Simulation summary

interstitial O$_{2}$ molecule in a-InGaZnO of composition In:Ga:Zn = 3:1:2, at a site beside a void where it rests at charge 0 as a triplet O2 molecule, with O bonded to In at 2.64 Å, and O bonded to In at 2.53 Å, In at 2.59 Å
functional: r2SCAN meta-GGA
remark: a learned potential made the glass; not checked against measurements, and a related check on crystals missed; one site in one model
trap depth E$_{c}$ − E$_{t}$ (0/2-): 0.81 eV
trap depth E$_{c}$ − E$_{t}$ (0/-): 0.71 eV
trap depth E$_{c}$ − E$_{t}$ (-/2-): 0.92 eV

hydroxylated α-cristobalite SiO$_{2}$(101) (4.9 OH/nm², single silanols), etch step (*O)2(*S)SiF + HF(g) + H2O(g) → (*O)2SiF2 + *SH + H2O(g) (HF breaking the Si-S back bond, with H2O as the proton's relay; S in place of one of the site's O neighbours), lateral cell size: 1.63 nm²
functional: HSE06-D3(BJ)//r2SCAN+rVV10 with a CCSD(T) cluster correction
remark: r2SCAN+rVV10 missed its lab check on barriers
reaction barrier measured from the adsorbed initial state: 1.27 eV
E(TS) − E(separated reactants): 0.05 eV
activation energy of the reverse reaction starting from the adsorbed products: 0.50 eV
effective activation energy E$_{a}$,eff (largest rise from any state to any subsequent state, desorption included): 1.27 eV

SiH$_{3}$OC(CF$_{3}$)(CHC(CF$_{3}$)(O))* → hfac* + SiH$_{3}$* on Cu(111), hfac: hexafluoroacetylacetonate
functional: rev-vdW-DF2
remark: it probably has a faster way to split
r(O···Si) of the scissile bond in the transition structure: 2.33 Å
abs(ν$_{imag}$) at the TS, rigid slab: 181 cm-1
net QTAIM charge on the adsorbate in the transition state: -0.58 e
ZPE(TS) − ZPE(reactant state): -0.03 eV

bare Ru(0001) versus amorphous SiO2 with 4.1 OH per nm², initial uptake of tricarbonyl(trimethylenemethane)ruthenium after the inhibitor 2,2,6,6-tetramethyl-3,5-heptanedione (enol) (100 Pa; a layer with a one-molecule gap in each cell wherever it stays), precursor at 10 Pa
functional: transition-state theory on optB88-vdW//r2SCAN+rVV10 (no better than guessing on published processes)
remark: r2SCAN+rVV10 missed its lab check on sticking probabilities; first steps on ideal surfaces, not a film's selectivity; one patch of a glass that a learned potential made; the reference surface relaxed to a lower form; the slab has a lower form; this approach missed its lab check on selectivity; uptake on Ru(0001) is rough; uptake on SiO2 may be too low
log10(R_Ru(0001)/R_SiO$_{2}$) for uptake at 150 °C: 4.6

gaseous ZrF2(NMe2)2⁻, doublet, anion of: bis(dimethylamido)difluorozirconium
functional: ωB97X-D3(BJ)
remark: the ion is at best metastable
centre-to-ligand Zr–F distance: 1.999 Å
centre-to-ligand Zr–N distance: 2.124 Å
F–Zr–F interatomic angle: 170 degrees
fluorine–zirconium–nitrogen angle: 92 degrees
N–Zr–N interatomic angle: 138 degrees

the gas-phase ion-pair formation e⁻ + AlHBr2 → AlHBr⁺ + Br⁻ + e⁻
functional: B2GP-PLYP-D3(BJ)//ωB97X-D3(BJ)
remark: not checked against measurements
thermodynamic threshold (T = 0 K): 8.32 eV

Mo (Im-3m), Fe on Mo's site at the coherent twin boundary on (112)
functional: PBEsol on r2SCAN geometries
remark: not checked against measurements
ΔE$_{seg}$ (site adjacent to the fault plane, nearest position, negative = segregation favored): -0.047 eV
minimum segregation energy among sites near the fault, negative if attractive: -0.255 eV

Ru(0001)-p(2×2)-O (θ = 1/4, hcp sites), reacted GaEt3 (split into C4H10Ga (on Ru) and C2H5 (on Ru)), at a coverage of 0.99/nm²
functional: r2SCAN on r2SCAN+rVV10 geometries
remark: other products may be lower
electron work function (EWF) with adsorbate: 4.40 eV

vacant O site near the interface of the Hf$_{0.5}$Zr$_{0.5}$O$_{2}$/SiO$_{2}$ stack on the (001) face of Si, 0.1 Å into the amorphous SiO2 from interface 2, the first interface of SiO2 with Hf0.5Zr0.5O2, total charge 0, reaction: the O vacancy + H2 → 2 H on its cations
functional: r2SCAN + harmonic transition-state theory
remark: one path at one site in one model; only H's modes are counted; no tunnelling; not checked against measurements
hydrogen/deuterium rate ratio of the forward reaction at 125 °C: 2.1
hydrogen/deuterium rate ratio of the forward reaction at 400 °C: 2.0
reverse-rate isotope ratio, H over D, at T = 125 °C: 1.5
reverse-rate isotope ratio, H over D, at T = 400 °C: 1.4

pristine RuAl (110) facet, surface Ru atom (bonded to 6 Al and 4 Ru, and to 2 C of the adsorbate; 0.2 Å above the adsorbate-free surface's top heavy atom) beside intact adsorbed hexafluoroacetylacetone (enol), at a coverage of 1.00/nm²
functional: RPBE ΔSCF on r2SCAN+rVV10 geometries
remark: its lab check passed, but had no case like this; its calibration, in a metal, may not carry over
binding energy of the Ru 3d5/2 photoemission line (zero at the Fermi level, calibrated using one measured line): 279.02 eV

N at the coincidence interface between Ru(0001) and bilayer graphene, 1 solute atom/0.82 nm², supercell matching 13:16 surface cells, rotation θ = 13.9°, ε(graphene) = -1%, -1%
functional: rev-vdW-DF2
remark: not checked against measurements; an idealized interface, with no sites tried inside the graphene
energy change on moving the solute from an interstitial site in bulk Ru to the most stable segregation site: -1.75 eV

vacuum-separated Hf$_{0.5}$Zr$_{0.5}$O$_{2}$ (101) slab containing 8 cation planes and constructed from the non-centrosymmetric orthorhombic structure (space group Pca2_1), P ∥ c, alt. Hf/Zr planes, O swapped for 2 F on both sides, 2× per side per 37 Å²
functional: r2SCAN+rVV10
remark: not checked against measurements; it may have no barrier to the lower form; only metastable; the k-mesh can miss a band edge
ionization potential of the positively poled surface: 7.78 eV
IP on the negative side of the polarization: 9.60 eV
electron affinity (positive polarization face): 3.95 eV
electron affinity E$_{vac}$ − E$_{C}$ on the side with negative bound polarization charge: 5.76 eV
theoretical bandgap (counting any surface states): 3.84 eV

freestanding HfO$_{2}$ membrane with (101) faces and 3 cation layers, derived from the tetragonal P42/nmc polymorph, indices based on a 3.6 × 3.6 × 5.2 Å unit cell, bare surfaces
functional: one-shot HSE06 on r2SCAN+rVV10 orbitals and geometries
remark: not checked against measurements; the k-mesh can miss a band edge
mean ionization potential (IP) of the top and bottom surfaces: 7.92 eV
χ (mean of both faces): 1.81 eV
theoretical bandgap (counting any surface states): 6.10 eV

gaseous CF3CFCF2OCFCF2
functional: ωB97M-V//ωB97X-D3(BJ)
remark: not checked against measurements
adiabatic electron affinity (anion optimises to a rearranged structure): 3.65 eV

rearranged form of amorphous Si3N4 with NH2 and NH, then modified (added HCl: 5.2 per nm²), recoil ejection of NH4 from the surface, kick along the outward normal to the group NH4 as a whole, which has no covalent bonds to the surface and whose N lies 1.01 Å below the highest atom, 1.16 nm² cell at 0 K
functional: r2SCAN+rVV10 on r2SCAN geometries
remark: not checked against measurements; it's an ion on the surface but leaves neutral, so this includes moving an electron; a learned potential made the glass
E$_{removal}$ (neutral NH$_{4}$ to infinite separation, unrelaxed): 5.55 eV

CuAl$_{2}$ (I4/mcm), freestanding 0.5 nm (100) film, 5-layer slab, Al-terminated on both sides, outermost Al–Al interlayer spacing 1.09 Å before relaxation, transport along [001] at 300 K
functional: r2SCAN meta-GGA
remark: not checked against measurements
conductance per unit width in the ballistic limit: 9.20 G₀/nm
G$_{ballistic}$/A: 1.43 ×10¹⁵ S/m²
area-normalized ballistic conductance relative to bulk: 1.28
conductivity relative to bulk at the same constant relaxation time: 1.15

InGaZnO$_{4}$ in the amorphous state, O atom (bonded to 1 In and 2 Ga at 1.83 to 2.16 Å), defect-free quenched configuration #5
functional: r2SCAN with semicore states
remark: such values missed their lab check; a learned potential made the glass
¹⁷O QCC (C_Q): 5.74 MHz

ε-Au$_{3}$In, cell chosen so that a < b
functional: r2SCAN + Boltzmann transport
remark: this method missed its lab check
ρ$_{ph}$ along the a axis at 373 K: 11.8 μΩ-cm
phonon-limited electrical resistivity along b at 373 K: 15.2 μΩ-cm
electron-phonon resistivity at 373 K along [001]: 15.9 μΩ-cm
ρ$_{ph}$,avg at 373 K (average over directions): 14.0 μΩ-cm

gas-phase reaction LaBr2 → LaBr + Br
functional: a collision-limit estimate on CCSD(T)//PBE0-D3(BJ)
remark: not checked against measurements; a ground state's spin is unsure
upper bound on log10(k∞/s⁻¹) at 200 °C: -31.9
upper bound on log10(k∞/s⁻¹) at 300 °C: -23.7
upper bound on log10(k∞/s⁻¹) at 400 °C: -17.9

WOCl$_{4}$* + Zn* → WOCl$_{3}$* + ZnCl* step on the (110) surface of W
functional: harmonic transition-state theory on optB88-vdW//rev-vdW-DF2
remark: the same calculation in rev-vdW-DF2 missed its lab check on barriers; only an estimate, as no saddle converged
base-10 logarithm of the per-site forward rate constant in s⁻¹ at 200 °C and unit coverages: 13.0
base-10 logarithm of the per-site forward rate constant in s⁻¹ at 300 °C and unit coverages: 12.9
base-10 logarithm of the per-site forward rate constant in s⁻¹ at 400 °C and unit coverages: 12.9
log10 of the reverse rate coefficient in s⁻¹ per surface site at 300 °C, for unit coverages of the reacting species: 5.9

In-Ga-Zn oxide (amorphous, 4:1:1 metal atomic ratio), O atom (bonded to 2 Ga and 1 Zn at 1.81 to 1.95 Å), defect-free quenched configuration #2
functional: LAK on r2SCAN geometries
remark: such values missed their lab check; a learned potential made the glass
¹⁷O QCC (C_Q): 4.96 MHz

amorphous In-Ga oxide (In:Ga = 2:1), In atom (bonded to 6 O; 3.56 Å from the defect) at interstitial H (charge -1; as H on metal; nearest metals In at 1.8 Å, In at 2.2 Å, In at 2.5 Å, In at 3.0 Å and In at 3.2 Å)
functional: r2SCAN meta-GGA
remark: not checked against measurements; a learned potential made the glass; usually not the lowest form at this charge; includes a lasting rearrangement of the glass; without the cell's charged background, about 0.2 eV higher per unit of positive charge; with the core hole its sign may differ
initial-state indium 1s core-electron binding energy minus its mean value in the film without defects: 0.35 eV
initial-state chemical shift of the In 1s XPS binding energy from the same atom's defect-free value: -0.03 eV

NiCl$_{2}$(10$\bar{1}$4) facet, reaction Ni* + 2 Cl* + 2 C2H6(g) → Ni vacancy + Ni(C2H5)2(g) + 2 HCl(g) at a top Ni atom (originally bonded to 5 Cl), in-plane supercell area: 1.44 nm2
functional: HSE06-D3(BJ)//r2SCAN+rVV10
remark: r2SCAN+rVV10 missed its lab check on which materials etch
overall reaction energy per removed atom: 6.68 eV

an isolated pair of neutral Sc and In atoms, lowest electronic state found, relative to the separate atoms
functional: scalar-relativistic LDA
remark: not checked against measurements
V(r = 0.7 Å): 577.5 eV
V(r = 0.8 Å): 348.8 eV
V(r = 0.9 Å): 221.7 eV
V(r = 1 Å): 146.0 eV
V(r = 1.1 Å): 97.94 eV
V(r = 1.2 Å): 66.25 eV

bare GaAs(110), surface Ga atom (bonded to 3 As, and to O of the adsorbate; 0.5 Å below the adsorbate-free surface's top heavy atom; one of 2 alike) beside the adsorbed product of the step MoO2Cl2 → MoO2Cl* + Cl*, coverage 0.74 per nm²
functional: HSE06 ΔSCF on r2SCAN+rVV10 geometries
remark: its lab check passed, but had no case like this; its calibration, in a metal, may not carry over; the product may have lower forms
E$_{B}$(Ga 2p3/2) (adsorbate-free surface E$_{vac}$ = 0, calibrated to one experimental line): 1121.93 eV

NO adlayer on the N/Ti-terminated TiN(100) surface, periodic surface cell of 1.07 square nanometres
functional: r2SCAN+rVV10//rev-vdW-DF2
remark: not checked against measurements; the surface itself rearranges
adsorption energy per adsorbate averaged over the adlayer, 13.0 per square nanometre, negative if bound: -1.51 eV
adsorption energy per adsorbate averaged over the adlayer, 14.9 per square nanometre, negative if bound: -1.42 eV

zinc blende Ge$_{0.5}$Si$_{0.5}$, platinum replacing germanium, Δμ$_{i}$ = 0 for all elements, relative to the elemental phases
functional: rev-vdW-DF2 with HSE06 band edges
remark: not checked against measurements
formation energy with the Fermi level at midgap: 0.05 eV
favoured charge state with the Fermi energy at the middle of the band gap: 0.00 e

the gas-phase ion-pair formation e⁻ + CF3CH2OCF2CHF2 → CHF2CF2OCH2⁺ + CF3⁻ + e⁻, parent molecule: 1,1,2,2-tetrafluoroethyl 2,2,2-trifluoroethyl ether
functional: r2SCAN-D4//ωB97X-D3(BJ)
remark: not checked against measurements
thermodynamic threshold (T = 0 K): 10.18 eV

4H-SiC (P63mc), vacancy of C next to a vacancy of C, in its lowest form at each charge
functional: HSE06 hybrid DFT
remark: not checked against measurements
formation energy change ΔE$_{form}$ of the defect in charge state 0 for a -1.5% hydrostatic change in cell volume: -63 meV
formation energy change ΔE$_{form}$ of the defect in charge state 0 for a +1.5% hydrostatic change in cell volume: 41 meV
E$_{form}$(ε$_{biax}$ = -2%) − E$_{form}$(ε$_{biax}$ = 0), (001) plane, q = 0: -365 meV
E$_{form}$(ε$_{biax}$ = +2%) − E$_{form}$(ε$_{biax}$ = 0), (001) plane, q = 0: 89 meV
formation enthalpy change of the defect in charge state 0 with uniaxial loading along [100] to -1% strain, preferred orientation: -211 meV
formation enthalpy change of the defect in charge state 0 with uniaxial loading along [100] to +1% strain, preferred orientation: -102 meV

Mo(N(CH3)2) adsorbed on Mo/N-terminated β-Mo2N(001)
functional: rev-vdW-DF2
remark: this method missed its lab check
ΔE$_{f}$ [Mo(s), CH$_{4}$(g), NH$_{3}$(g), H$_{2}$(g) reference]: 2.30 eV

(001) face of silicon (2×1 structure, rest of the surface covered with H), band of the umbrella of SiH3 bonded to Si (mixed with the umbrella of SiH3 bonded to Ge; one mode per cell) at the reacting site after the step Si2H6(g) → SiH3* + SiH3* (at the two atoms of one dimer (bare Si and bare Ge)), slab model with a cell area of 2.4 nm²
functional: r2SCAN+rVV10
remark: not checked against measurements; this method's intensities are noisy on Si and Ge, and weak ones by twofold or more; the product may have lower forms
per-cell infrared absorption intensity for light polarized normal to the surface: 180 km/mol

TaP (I41md), free-standing 1.14 nm thick (001) film, 8 atomic layers, unlike faces with the top one Ta-terminated, 300 K, current along the less conductive in-plane <100> axis
functional: PBEsol on rescaled r2SCAN geometries
remark: not checked against measurements; functionals differ widely on its moments
conductance per unit width in the ballistic limit: 6.49 G₀/nm
G$_{ballistic}$/A: 0.444 ×10¹⁵ S/m²
area-normalized ballistic conductance relative to bulk: 8.71
conductivity relative to bulk at the same constant relaxation time: 4.87